- LaSc3N4 (Cmmm), Imma order with 42% unlike pairs: DFT (PBE) volume per atom 13.3 Å³ per atom
- magnesium zinc oxide (MgZn2O3) (No. 44), (001) biaxial strain, ε = +1.6%: DFT (PBEsol) volume per atom 11.9 Å³ per atom
- indium gallium aluminum sulfide (InGaAl2S6) (No. 8): DFT (PBE) (remark: doubtful) hole effective mass (harmonic mean over directions) 0.877 m_0
- ordered W0.5Mo0.5Si2 (No. 12), (001) biaxial strain, ε = -1%: PW91 D(E) averaged from about 0.2 eV below to about 0.2 eV above E_F 0.083 states/eV per atom